First-principles data

According to HSE06, SrScGaGeO6 (P21/c) has a theoretical minimum direct band gap of 5.44 eV and a theoretical Eg^SOC of 5.44 eV.